Simulation summary

| Crystal | System | Method | Remark | Result |
|---|---|---|---|---|
| reaction Mo(PhMe)2* → Mo(PhMe)* + PhMe* on Mo(110) precovered with 9.1 NH per nm² | A = 1.75 nm² | RPBE//rev-vdW-DF2 | the layer has a lower arrangement that the search missed; the path may rise further; only an estimate, as no saddle converged; the reactant is unbound in this method, so this means little | forward barrier Ea,fwd, referenced to the adsorbed reactant 0.57 eV |
| reaction Ru(dmpd)2* → Ru(dmpd)* + dmpd* on Ru(0001) precovered with 0.6 dmpd per nm² | 1.59 nm² cell, dmpd: 2,4-dimethylpentadienyl | r2SCAN+rVV10//rev-vdW-DF2 | the same calculation in rev-vdW-DF2 missed its lab check on clean surfaces' barriers; the path may rise further; only an estimate, as no saddle converged | forward barrier Ea,fwd, referenced to the adsorbed reactant 1.18 eV |
| reaction Hf(NH2)Cp2* → Hf(NH2)(Cp)* + (Cp)* on Hf/N-terminated HfN(100) | - | optB88-vdW//rev-vdW-DF2 | the same calculation in rev-vdW-DF2 missed its lab check | forward barrier Ea,fwd, referenced to the adsorbed reactant 0.03 eV |
| the reaction Si2Cl6* → 2 SiCl3* on Co/Si-terminated CoSi(100) precovered with 3.4 CO per nm² | 1.17 nm² cell | RPBE//rev-vdW-DF2 | only an estimate, as no saddle converged; the reactant is unbound in this method, so this means little | forward barrier Ea,fwd, referenced to the adsorbed reactant 1.10 eV |
| the reaction N2O* → NO* + N* on Ir(111) precovered with 1.9 (Cp) per nm² | 1.61 nm² cell | rev-vdW-DF2 | this method missed its lab check on clean surfaces' barriers; the layer rearranges into a lower form than its reference; the layer has a lower arrangement that the search missed; the barrier may be too high, as the path starts above the reactants' lowest state; counts from the reactant's rearranged layer; the top may be too high, as its layer is in a higher form than the reactant's | forward barrier Ea,fwd, referenced to the adsorbed reactant 0.68 eV |
| MoO2Cl2(a) → MoOCl2(a) + O(a) on Si-terminated Mo3Si(110) predosed to a coverage of 5.9 I atoms/nm² | A = 1.35 nm² | RPBE//rev-vdW-DF2 | the barrier may be far too high, as the path may not begin at the reactant's lowest pose; the saddle has no imaginary mode on a rigid slab; the layer rearranges into a higher form than its reference, and a lower one may exist; the reactant is unbound in this method, so this means little | forward barrier Ea,fwd, referenced to the adsorbed reactant 0.97 eV |
| Al–F scission on Al/Ru-terminated RuAl(110) (*Al(N(CH3)2)F → *Al(N(CH3)2) + *F) | - | rev-vdW-DF2 | this method missed its lab check; the top lies below the separated reactants or products | forward barrier Ea,fwd, referenced to the adsorbed reactant 0.94 eV |
| surface reaction SiH3OCH3* → CH3O* + SiH3* on the Si termination of HfSi(210) indexed with b < c < a | - | r2SCAN+rVV10//rev-vdW-DF2 | the same calculation in rev-vdW-DF2 missed its lab check | forward barrier Ea,fwd, referenced to the adsorbed reactant 0.27 eV; ETS relative to the gas-phase reactant -1.52 eV |
| reaction Ti(N(CH3)2)2Cl2* → Ti(N(CH3)2)Cl2* + N(CH3)2* on Al-terminated Al3Ti(110) precovered with 5.0 C2H5 per nm² | A = 1.4 nm² | rev-vdW-DF2 | this method missed its lab check on clean surfaces' barriers; the barrier may be too high, as the path starts above the reactants' lowest state; the saddle has no imaginary mode on a rigid slab; the program warned about an electronic state; the layer rearranges into a higher form than its reference, and a lower one may exist | forward barrier Ea,fwd, referenced to the adsorbed reactant 2.39 eV; ETS relative to the gas-phase reactant 1.88 eV |
| TiCl3(a) → TiCl2(a) + Cl(a) on Ti5Si3(0001)-Si/Ti | - | RPBE//rev-vdW-DF2 | the program warned about an electronic state | forward barrier Ea,fwd, referenced to the adsorbed reactant 0.43 eV |
| transfer of a N(CH3)2 ligand from adsorbed Al(N(CH3)2)2(EtCp) to the Al-terminated NiAl(100) surface, leaving Al(N(CH3)2)(EtCp)* | - | rev-vdW-DF2 | this method missed its lab check; an adsorbate's ring lies on the surface, and has nearly left its metal | forward barrier Ea,fwd, referenced to the adsorbed reactant 0.84 eV |
| reaction Nb(CH3)3Cl2* → Nb(CH3)2Cl2* + CH3* on Si-terminated NbSi2(10-12) precovered with 6.5 CH3 per nm² | A = 1.53 nm² | optB88-vdW//rev-vdW-DF2 | the same calculation in rev-vdW-DF2 missed its lab check on clean surfaces' barriers; the surface itself rearranges; the barrier may be far too high, as the path may not begin at the reactant's lowest pose; the saddle has no imaginary mode on a rigid slab; the layer rearranges into a higher form than its reference, and a lower one may exist; may include a further rebuilding of the surface | forward barrier Ea,fwd, referenced to the adsorbed reactant 1.76 eV |